DFT results

According to PBEsol, ordered In0.25Ga0.5Al0.25 (#123) (remark: doubtful) has an average vF of 11.35 10⁵ m/s.
At the HSEsol level, Cu3Li (#221) (remark: doubtful) shows an average vF of 9.630 10⁵ m/s.
At the PBEsol+SOC level, IrPt3 (#123) (remark: doubtful) shows an average vF of 2.943 10⁵ m/s.
At the r2SCAN level, L12 Pd3Pt (remark: doubtful) shows an average vF of 2.624 10⁵ m/s.